First-principles data

Calculations on a defect pair of a substitutional tin impurity at the hafnium site and a substitutional tin impurity at the hafnium site (Sn_Hf–Sn_Hf) in monoclinic HfO2 (charge +1, spin 1/2, about C1 symmetry, nucleus: O with 1 Sn at 2.17 Å and 2 Hf at 2.18 to 2.24 Å, with the most spin) with r2SCAN on HSE06 geometries (remark: in a test radical the isotropic part was over 25% off the all-electron value) yield an a_iso(¹⁷O) of -73.1 MHz and a uniaxial hyperfine constant b of the oxygen-17 nucleus (A∥ = a + 2b) of -92.5 MHz.

Calculations on one NH3 molecule in SiOₓ (amorphous, x = 1.5, cell formula Si44O66) (at one cell's bottleneck, in a ring of 10 Si and 4 O atoms, centred 1.7 Å from the nearest atom of the undisturbed glass, closest contact H to O 1.98 Å) with transition-state theory on r2SCAN+rVV10 (remark: not checked against measurements; the glass is a bond-switching model; for the intact gas, which may also react with the glass; a lower path may be missing; uncertain by an order of magnitude or more; a real film may be far more permeable) yield a log10 of that cell's dilute-gas permeability in mol/(m s Pa) at 200 °C of -23.3, a log10 of that cell's dilute-gas permeability in mol/(m s Pa) at 400 °C of -21.1 and a log10 of that cell's dilute-gas permeability in mol/(m s Pa) at 900 °C of -18.8.

Calculations on a defect pair of a vacancy on the gallium sublattice and a substitutional zinc impurity at the gallium site (V_Ga–Zn_Ga) in GaN (gallium nitride) (charge -1, spin 3/2, about C1 symmetry, nucleus: N with 3 Ga at 1.93 Å, 3.6 Å from the atom with the most spin) with PBEsol on HSE06 geometries yield an isotropic ¹⁴N hfcc of 7.75 MHz, an axial part b of the ¹⁴N hyperfine interaction (A∥ = a_iso + 2b) of 9.73 MHz, a ¹⁴N nuclear quadrupole coupling constant of 2.47 MHz and a spin density integrated over the atom's Voronoi cell of 0.653 electrons.

Calculations on the reaction Ru(acac)3* → Ru(acac)2* + acac* on Ru(0001) precovered with 3.1 C2H5 per nm² (1.59 nm² cell, acac: acetylacetonate) with harmonic transition-state theory on r2SCAN+rVV10//rev-vdW-DF2 (remark: the same calculation in rev-vdW-DF2 missed its lab check on clean surfaces' barriers; a lower path may have been missed; only an estimate, as no saddle converged; may be too fast, as any rise to the separated fragments isn't counted) yield a log10 of the forward rate constant in s⁻¹ at 200 °C of -3.3, a log10 of the forward rate constant in s⁻¹ at 300 °C of -0.3 and a log10 of the forward rate constant in s⁻¹ at 400 °C of 1.8.

With PBEsol ΔSCF on r2SCAN+rVV10 geometries, we obtain for a surface O atom (bonded to 3 Zr, and to Ta of the adsorbate; 0.8 Å below the adsorbate-free surface's top heavy atom) beside the adsorbed product of the step O-H* + TaCl5 → O-TaCl4* + HCl on surface-hydroxylated m-ZrO2(-111) (4.5 OH_br/nm²) (surface coverage 0.75 nm⁻²) (remark: its lab check passed, but had no case like this; the product may have lower forms) a binding energy Eb of the oxygen 1s level with respect to the vacuum level of the surface without adsorbates (calibrated to one measured line) of 535.15 eV and a ΔBE(O 1s) vs. the substrate peak of 0.32 eV.

With DFT (PBEsol), we obtain for Pt segregant at the Ti-terminated Ru(0001)/TiN(111) coincidence interface (one solute per 1.01 nm² of interface, lattice-matched at 16:13 surface cells with a 13.9° twist, mismatch strain of 0.3% and 0.3% taken up by TiN) (remark: the same calculation in r2SCAN missed its lab check; an idealized interface, with no sites tried inside the TiN; the conductor would break within itself first) a Rice-Wang change in cleavage work per impurity atom (negative when embrittling), impurity left on the Ru side of the cleaved interface of 0.01 eV.

Calculations on the etch step *OH + *OH → *O + H2O(g) (H2O forming from OH and a neighbouring OH; once the site has reacted with 2 HF) on unpassivated β-Ga2O3 (010) surface (simulation cell of 1.37 nm²) with r2SCAN+rVV10 (remark: not checked against measurements; a better way to the gas may need less; the product is barely a minimum; the surface is metastable, as it has a lower form) yield an energy required to desorb the volatile reaction product of 1.15 eV.

Calculations on a defect pair of a vacancy on the lanthanum sublattice and a substitutional zirconium impurity at the lanthanum site (V_La–Zr_La) in hexagonal La2O3 [No. 164] (q = -2) with r2SCAN meta-GGA (remark: such values missed their lab check, which had only other elements) yield an initial-state La 3d core-level binding energy shift relative to the pristine crystal for an atom 3.2 Å from the defect center of -0.09 eV, an initial-state La 3d core-level binding energy shift relative to the pristine crystal for an atom 4.4 Å from the defect center of -0.39 eV, an initial-state La 3d core-level binding energy shift relative to the pristine crystal for an atom 5.0 Å from the defect center of 0.12 eV, an initial-state La 3d core-level binding energy shift relative to the pristine crystal for an atom 5.9 Å from the defect center of -0.44 eV and an initial-state La 3d core-level binding energy shift relative to the pristine crystal for an atom 7.0 Å from the defect center of -0.40 eV.

Calculations on CH2CN* dissociation to CHCN* and H* on NiSi(010) with mixed Ni/Si termination (indexed with b < a < c) with rev-vdW-DF2 (remark: this method missed its lab check) yield an ETS − EIS, with the adsorbed reactant as initial state of 1.24 eV.

Calculations on an O atom (bonded to 3 In; 3.37 Å from the defect) at an O vacancy (charge 0; the missing O was bonded to 3 In; nearest metals In at 1.5 Å, In at 1.9 Å, In at 2.7 Å, In at 2.8 Å and Zn at 2.9 Å) in amorphous In-Zn oxide (In:Zn = 5:1) with r2SCAN meta-GGA (remark: not checked against measurements; a learned potential made the glass; with the core hole its sign may differ) yield an initial-state O 1s binding energy relative to the average for oxygen in the defect-free film of -0.28 eV and a defect-induced initial-state shift in the O 1s binding energy of the same atom of 0.38 eV.

With HSE06 on r2SCAN geometries, we obtain for a Zn atom (bonded to 4 O; 2.12 Å from the defect) at an O vacancy (charge 0; the missing O was bonded to 4 Zn; nearest metals Zn at 1.6 Å, Zn at 1.8 Å, Zn at 1.9 Å, Zn at 2.1 Å and Zn at 3.5 Å) in amorphous indium-zinc oxide (1:3 In:Zn) (remark: such values missed their lab check; a learned potential made the glass) a ⁶⁷Zn C_Q of 19.4 MHz.

With LAK on r2SCAN geometries, we obtain for an O atom (of a hydroxyl; neighbours Ga at 1.88 Å (which has 5 O), Ga at 1.98 Å (5 O); H at 0.969 Å; 0.97 Å from the defect) at interstitial H (charge -1; as a hydroxyl; nearest metals Ga at 2.3 Å, Ga at 2.3 Å, Zn at 2.8 Å, Zn at 3.0 Å and In at 3.0 Å) in amorphous In-Ga-Zn-O (In:Ga:Zn = 1:2:1) (remark: such values missed their lab check; a learned potential made the glass; metals trap two of the electrons, and in HSE06 such forms are almost never as stable as charge +1; includes a lasting rearrangement of the glass; the sign means little, as η is near 1) an oxygen-17 quadrupolar coupling C_Q of 6.51 MHz and a quadrupolar asymmetry of 0.98.

With DFT (PBEsol), we obtain for Co [No. 194] (under [2-1-10] uniaxial tensile stress) a separation of the neighboring cobalt atoms pulled apart most under tensile loading to 0% strain of 2.457 Å, a separation of the neighboring cobalt atoms pulled apart most under tensile loading to 1% strain of 2.482 Å, a separation of the neighboring cobalt atoms pulled apart most under tensile loading to 2.5% strain of 2.519 Å, a separation of the neighboring cobalt atoms pulled apart most under tensile loading to 5% strain of 2.580 Å, a separation of the neighboring cobalt atoms pulled apart most under tensile loading to 6.2% strain of 2.611 Å and a separation of the neighboring cobalt atoms pulled apart most under tensile loading to 7.5% strain of 2.642 Å.

Calculations on a single interstitial Pt atom in a-TaB2 (starting positions at the largest voids, after relaxation, mean over sites) with r2SCAN meta-GGA (remark: this method missed its lab check; a learned potential made the glass; some hops end in hardly any well; single hops understate the barrier to diffusion) yield a lowest single-hop migration barrier of 2.05 eV and a saddle-point solution energy of the lowest-barrier hop vs. bulk Pt of 2.53 eV.

Calculations on a defect pair of a substitutional sulfur impurity at the oxygen site and a substitutional boron impurity at the silicon site (S_O–B_Si) in α-quartz SiO2 (global-minimum configuration found for each charge state) with HSE06 hybrid DFT (remark: the supercell may bias an open shell's anisotropy; not checked against measurements) yield a (0/-1) charge transition level above the VBM at -1.5% hydrostatic volume change of 3.536 eV, a (0/-1) charge transition level above the VBM at +1.5% hydrostatic volume change of 3.581 eV, a thermodynamic transition level ε(0/-1) relative to the valence band maximum under -2% biaxial strain in the (001) plane of 3.512 eV, a thermodynamic transition level ε(0/-1) relative to the valence band maximum under +2% biaxial strain in the (001) plane of 3.620 eV, a thermodynamic transition level (0/-1) relative to the valence band maximum, uniaxial stress along [100] giving -1% strain, energetically preferred orientation of 3.558 eV and a thermodynamic transition level (0/-1) relative to the valence band maximum, uniaxial stress along [100] giving +1% strain, energetically preferred orientation of 3.596 eV.

Calculations on a short-circuited CoSi2(111)/Al0.67Sc0.33N(0001)/CoSi2(111) capacitor with a wurtzite film and Si-terminated electrodes (8 cation planes thick, ordered alloy with zigzag chains of the rarer cation, fluorite-type CoSi2 strained to fit the film, abrupt single-domain model, polarized from bottom to top, with one N vacancy in the outermost layer at the bottom interface, one per 83 Å², neutral cell, planes counted from the interface that the polarization points away from) with r2SCAN+rVV10 (remark: not checked against measurements; an electrode reconstructed) yield a N(EF) in cation plane 1 of 0.018 per eV per cation, a N(EF) in cation plane 2 of 0.0015 per eV per cation, a N(EF) in cation plane 3 of 0.00019 per eV per cation, a N(EF) in cation plane 4 of 3.8e-05 per eV per cation, a N(EF) in cation plane 5 of 8.3e-05 per eV per cation and a N(EF) in cation plane 6 of 0.00056 per eV per cation.